With LDA, we obtain for a neutral V vacancy in MgVGe (space group P4/nmm) (24-atom cell, from the pure elements) (remark: doubtful: it includes the strain energy of another functional's geometry) a formation energy of 2.02 eV. With PET-OMat-S (machine-learned potential), we obtain for neutral V_Ni in Ru2NiCuAl2 (space group #99) (24-atom cell, μ_i = μ_i(pure element)) a formation energy of 1.13 eV. Calculations on neutral V_Rh in Ru3Rh2CoAl6 (space group #71) (24-atom cell, μ_i = μ_i(pure element)) with r²SCAN+rVV10 yield a formation energy of 3.17 eV. Calculations on neutral Ir_Ni in W2Ir9Ni (space group #123) (48-atom cell, μ_i = μ_i(pure element)) with PET-OMat-S (machine-learned potential) yield a formation energy of 0.13 eV. Calculations on a neutral Si-on-Mo antisite (next to 9 Ge and 1 Si) in WMo3Ge5Si3 (space group P4mm) (48-atom cell, from the pure elements) with PET-OMat-S (machine-learned potential) yield a formation energy of 3.80 eV. With rMS-RPBEl, we obtain for neutral Au_Ca (next to 4 Au, 8 Ca and 1 Sr) in SrCa2Au (space group #99) (32-atom cell, μ_i = μ_i(pure element)) (remark: doubtful: it includes the strain energy of another functional's geometry) a formation energy of -0.22 eV. With PET-OMat-S (machine-learned potential), we obtain for neutral Ni_Fe (site 3 of 3) in Fe3PtNi4 (space group #47) (32-atom cell, μ_i = μ_i(pure element)) a formation energy of -0.04 eV. With vdW-DF-cx, we obtain for a neutral Se vacancy (site 2 of 3) in CdZn5S3Se3 (space group Cm) (36-atom cell, from the pure elements) (remark: doubtful: it includes the strain energy of another functional's geometry) a formation energy of 3.64 eV. With HSE06, we obtain for neutral Y_In in YScInAl (space group #99) (32-atom cell, μ_i = μ_i(pure element)) (remark: doubtful: it includes the strain energy of another functional's geometry) a formation energy of 1.10 eV. With GAM, we obtain for a neutral Zr vacancy in CuMnZrS4 (space group Imma) (28-atom cell, from the pure elements) (remark: doubtful: it includes the strain energy of another functional's geometry) a formation energy of 5.93 eV. With r²SCAN, we obtain for neutral Mo_W (site 2 of 2) in ordered W0.75Mo0.25Si2 (space group #123) (48-atom cell, μ_i = μ_i(pure element)) a formation energy of -0.49 eV. Calculations on neutral Bi_Ca in CaCuBi (space group #157) (27-atom cell, μ_i = μ_i(pure element)) with HSE06 (remark: doubtful: it includes the strain energy of another functional's geometry) yield a formation energy of 3.33 eV. Calculations on neutral V_P (4-fold site) in SrP4 (space group #14) (supercell of 30 atoms, under phosphorus-rich conditions) with r²SCAN yield a formation energy of 1.35 eV. With HSE06, we obtain for a neutral Mg-on-Co antisite in MgVRuCo (space group F-43m) (32-atom cell, from the pure elements) (remark: doubtful: it includes the strain energy of another functional's geometry) a formation energy of 1.26 eV. Calculations on neutral Se_Ge (site 1 of 4) in SnGe4Se3Te2 (space group #1) (30-atom cell, μ_i = μ_i(pure element)) with HSE06 (remark: doubtful: it includes the strain energy of another functional's geometry) yield a formation energy of 1.50 eV. Calculations on neutral V_P (next to 2 B) in AlB2P2As (space group #36) (72-atom cell, μ_i = μ_i(pure element)) with LDA (remark: doubtful: it includes the strain energy of another functional's geometry) yield a formation energy of 3.08 eV. Calculations on neutral V_Rh in Y3Rh2AuIn3 (space group #157) (27-atom cell, μ_i = μ_i(pure element)) with HSE06 (remark: doubtful: it includes the strain energy of another functional's geometry) yield a formation energy of 1.90 eV. Calculations on a neutral Rh vacancy in La2Rh3Au (space group R-3m) (24-atom cell, from the pure elements) with HSE06 (remark: doubtful: it includes the strain energy of another functional's geometry) yield a formation energy of 2.05 eV. Calculations on neutral W_V (site 2 of 3) in V5W11 (space group #123) (supercell of 32 atoms, under tungsten-rich conditions) with PET-MAD-S 1.6 (machine-learned potential) yield a formation energy of -0.07 eV. Calculations on neutral V_Zr in Zr2Pt3Se10 (space group #164) (45-atom cell, μ_i = μ_i(pure element)) with r²SCAN (remark: doubtful: it includes the strain energy of another functional's geometry) yield a formation energy of 7.51 eV. Calculations on neutral V_Pt in RhPtGe (space group #216) (24-atom cell, μ_i = μ_i(pure element)) with HSE06 (remark: doubtful: it includes the strain energy of another functional's geometry) yield a formation energy of 2.00 eV. Calculations on neutral V_C in Sn2Ge3C (space group #8) (30-atom cell, μ_i = μ_i(pure element)) with HSE06 (remark: doubtful: it includes the strain energy of another functional's geometry) yield a formation energy of -1.51 eV. Calculations on neutral V_Se in MgCu2SnSe4 (space group #121) (32-atom cell, μ_i = μ_i(pure element)) with HSE06 (remark: doubtful: it includes the strain energy of another functional's geometry) yield a formation energy of 1.71 eV. With MACE-MPA-0 (machine-learned potential), we obtain for neutral Al_Ti in Ti2TaNi2Al5 (space group #127) (40-atom cell, μ_i = μ_i(pure element)) a formation energy of 0.55 eV.